transition-state theory on optB88-vdW//r2SCAN+rVV10 predicts that the reaction [C5H7O2]* + Ru(tmm)(CO)3 → [C5H7O2]Ru(tmm)(CO)2* + CO (Ru(tmm)(CO)3 = tricarbonyl(trimethylenemethane)ruthenium) at a full inhibitor layer of acetylacetone (enol) (bound by Hacac → C5H7O2* + ½ H2; 2.5 per nm²), less one molecule per cell, on clean Ru(0001) (supercell area 1.57 nm², p_gas = 10 Pa) (remark: not checked against measurements; a higher saddle may lie on the way; from a constrained structure, not a true saddle; other bonds change too; the top may be a constrained point on the way into the layer; with estimated vibrations) has a log10(r_net / s⁻¹) per site at 150 °C, competing reactions neglected of -1.2, a log10(r_net / s⁻¹) per site at 250 °C, competing reactions neglected of -1.0 and a log10(r_net / s⁻¹) per site at 350 °C, competing reactions neglected of -0.9.
transition-state theory on r2SCAN+rVV10 gives the reaction Ru(CO)3(tmm·H)* + H2 → RuH(CO)3(tmm·H)* + H* (with that H on an atom that held the fragment) on disordered RuO2 layer on Ru(0001), with 3.8 OH per nm² (a model of ruthenium's native oxide), carrying the product of O-H* + Ru(tmm)(CO)3 → O-Ru(CO)3(tmm·H)* (supercell area 1.57 nm², p_gas = 10 Pa) (remark: not checked against measurements; one patch of a glass that a learned potential made; the product can fall back, so it assumes a further step that takes 1 s; the reference surface relaxed to a lower form; with estimated vibrations) a log10(r_net / s⁻¹) per site at 150 °C, competing reactions neglected of -16.4, a log10(r_net / s⁻¹) per site at 250 °C, competing reactions neglected of -15.3, a log10(r_net / s⁻¹) per site at 350 °C, competing reactions neglected of -14.7 and a log10(r_net / s⁻¹) per site at 450 °C, competing reactions neglected of -14.2.
transition-state theory on r2SCAN+rVV10 gives the reaction O-H* + GaMe3 → O-GaMe2* + CH4 (GaMe3 = trimethylgallium) at a full inhibitor layer of aniline (bound by aniline + OH* → C6H6N* + H2O; 4.2 per nm²) on amorphous HfO₂ surface with an OH density of 6.7 nm⁻² (supercell area 1.19 nm², p_gas = 10 Pa) (remark: not checked against measurements; one patch of a glass that a learned potential made; with estimated vibrations) a log10(r_net / s⁻¹) per site at 150 °C, competing reactions neglected of -12.6, a log10(r_net / s⁻¹) per site at 250 °C, competing reactions neglected of -10.9 and a log10(r_net / s⁻¹) per site at 350 °C, competing reactions neglected of -9.8.
transition-state theory on r2SCAN+rVV10 predicts that the reaction CH3S* + H2 → MeSH + H* at a full inhibitor layer of methanethiol (bound by MeSH → CH3S* + ½ H2; 6.2 per nm²) on clean TiN (100) facet (supercell area 1.78 nm², p_gas = 10 Pa) (remark: this method missed its lab check on layers' densities and losses; the loss may only thin the layer) has a log10(r_net / s⁻¹) per site at 150 °C, competing reactions neglected of -10.5, a log10(r_net / s⁻¹) per site at 250 °C, competing reactions neglected of -7.2, a log10(r_net / s⁻¹) per site at 350 °C, competing reactions neglected of -4.9 and a log10(r_net / s⁻¹) per site at 450 °C, competing reactions neglected of -3.5.
transition-state theory on optB88-vdW//r2SCAN+rVV10 predicts that the reaction O-H* + SiH2I2 → O-SiH2I* + HI at a full inhibitor layer of (dimethylamino)trimethylsilane (bound by SiMe3(NMe2) + H* → SiC3H9* + C2H7N; 2.8 per nm²) on amorphous SiO₂ surface with an OH density of 4.1 nm⁻² (supercell area 1.45 nm², p_gas = 10 Pa) (remark: not checked against measurements; one patch of a glass that a learned potential made; the slab has a lower form; with estimated vibrations) has a log10(r_net / s⁻¹) per site at 250 °C, competing reactions neglected of -11.4, a log10(r_net / s⁻¹) per site at 400 °C, competing reactions neglected of -9.1 and a log10(r_net / s⁻¹) per site at 550 °C, competing reactions neglected of -7.6.
transition-state theory on ωB97M-V//r2SCAN+rVV10 gives the reaction Ru(tmm)(CO)3 → RuC7H6O3* (in which its C bonds to the surface's O; Ru(tmm)(CO)3 = tricarbonyl(trimethylenemethane)ruthenium) on bare amorphous Al2O3 (1.11 nm² cell, gas at 10 Pa) (remark: r2SCAN+rVV10 missed its lab check on sticking probabilities; one patch of a glass that a learned potential made; the adsorbed molecule has a nearly broken bond; the product can fall back, so it assumes a further step that takes 1 s; with estimated vibrations) a log10(r_net / s⁻¹) per site at 150 °C, competing reactions neglected of -1.8, a log10(r_net / s⁻¹) per site at 250 °C, competing reactions neglected of -3.3, a log10(r_net / s⁻¹) per site at 350 °C, competing reactions neglected of -5.1 and a log10(r_net / s⁻¹) per site at 450 °C, competing reactions neglected of -6.4.
transition-state theory on rev-vdW-DF2//r2SCAN+rVV10 gives the reaction SiH3(NiPr2) → SiH3* + NiPr2* (SiH3(NiPr2) = (diisopropylamino)silane) at a full inhibitor layer of butanethiol (bound by BuSH → C4H9S* + ½ H2; 6.1 per nm²) on clean W(110) (supercell area 1.48 nm², p_gas = 10 Pa) (remark: not checked against measurements; from a constrained structure, not a true saddle; the final products' energy is unknown; the inhibitors move aside, over an unknown barrier; with estimated vibrations) a log10(r_net / s⁻¹) per site at 150 °C, competing reactions neglected of -82.4, a log10(r_net / s⁻¹) per site at 250 °C, competing reactions neglected of -67.0 and a log10(r_net / s⁻¹) per site at 350 °C, competing reactions neglected of -56.5.
transition-state theory on optB88-vdW//r2SCAN+rVV10 gives the reaction SiMe3(NMe2) → C5H14NSi* + H* (by C-H scission, on the surface's metal atoms; SiMe3(NMe2) = (dimethylamino)trimethylsilane) on distorted cubic TaN(100), bare (supercell area 1.54 nm², p_gas = 10 Pa) (remark: r2SCAN+rVV10 missed its lab check on sticking probabilities; a structure isn't fully relaxed; its electronic state is in doubt; the ideal slab's distortion is peculiar to this cell) a log10(r_net / s⁻¹) per site at 150 °C, competing reactions neglected of 3.1, a log10(r_net / s⁻¹) per site at 250 °C, competing reactions neglected of 1.8, a log10(r_net / s⁻¹) per site at 350 °C, competing reactions neglected of 1.0 and a log10(r_net / s⁻¹) per site at 450 °C, competing reactions neglected of 0.4.
transition-state theory on rev-vdW-DF2//r2SCAN+rVV10 predicts that the reaction Ru(EtCp)2 → Ru(EtCp)* + EtCp* (Ru(EtCp)2 = bis(ethylcyclopentadienyl)ruthenium) at a full inhibitor layer of butylsilane (bound by SiH3(nBu) → SiC4H11* + ½ H2; 6.1 per nm²), less one molecule per cell, on clean Cu(111) (supercell area 1.48 nm², p_gas = 10 Pa) (remark: not checked against measurements; a surface atom is drawn up, over an unknown barrier; from a constrained structure, not a true saddle; its electronic state is in doubt; the final products' energy is unknown; with estimated vibrations) has a log10(r_net / s⁻¹) per site at 150 °C, competing reactions neglected of -52.4, a log10(r_net / s⁻¹) per site at 250 °C, competing reactions neglected of -42.5 and a log10(r_net / s⁻¹) per site at 350 °C, competing reactions neglected of -35.7.
transition-state theory on ωB97M-V//r2SCAN+rVV10 gives the reaction Ge-H* + Si3H8 → Ge-SiH3* + SiH3(SiH3) on Si₀.₅Ge₀.₅(100)(2×1) at 1 ML H coverage (one H on each dimer atom) (supercell area 1.22 nm², p_gas = 10 Pa) (remark: r2SCAN+rVV10 missed its lab check on sticking probabilities; one random arrangement of the alloy; with estimated vibrations) a log10(r_net / s⁻¹) per site at 150 °C, competing reactions neglected of -23.9, a log10(r_net / s⁻¹) per site at 250 °C, competing reactions neglected of -19.5, a log10(r_net / s⁻¹) per site at 350 °C, competing reactions neglected of -16.4 and a log10(r_net / s⁻¹) per site at 450 °C, competing reactions neglected of -14.2.
transition-state theory on rev-vdW-DF2//r2SCAN+rVV10 predicts that the reaction N-H* + Rh(acac)3 → N-Rh(acac)2* + Hacac (Rh(acac)3 = tris(acetylacetonato)rhodium) on a-Si₃N₄ with 4.3 NH₂/nm² and 4.3 NH/nm² (supercell area 2.33 nm², p_gas = 10 Pa) (remark: this method missed its lab check on sticking probabilities; a lower path may exist; its edge-sharing tetrahedra may be unusually reactive; one patch of a glass that a learned potential made; the slab has a lower form) has a log10(r_net / s⁻¹) per site at 150 °C, competing reactions neglected of -11.7, a log10(r_net / s⁻¹) per site at 250 °C, competing reactions neglected of -10.1, a log10(r_net / s⁻¹) per site at 350 °C, competing reactions neglected of -9.0 and a log10(r_net / s⁻¹) per site at 450 °C, competing reactions neglected of -8.1.
transition-state theory on rev-vdW-DF2//r2SCAN+rVV10 predicts that the reaction MoCl5 → MoCl4* + Cl* at a full inhibitor layer of bis(dimethylamino)dimethylsilane (bound by SiMe2(NMe2)2 + H* → SiC4H12N* + C2H7N; 2.0 per nm²), less one molecule per cell, on amorphous MoO₃ slab with a surface OH density of 4.1 per nm², modeling the native oxide on molybdenum (supercell area 1.46 nm², p_gas = 10 Pa) (remark: not checked against measurements; a surface atom is drawn up, over an unknown barrier; one patch of a glass that a learned potential made; the product can fall back, so it assumes a further step that takes 1 s; the reference layer relaxed to a lower form; the top may be a constrained point on the way into the layer; with estimated vibrations) has a log10(r_net / s⁻¹) per site at 250 °C, competing reactions neglected of -2.7, a log10(r_net / s⁻¹) per site at 400 °C, competing reactions neglected of -5.1 and a log10(r_net / s⁻¹) per site at 550 °C, competing reactions neglected of -6.6.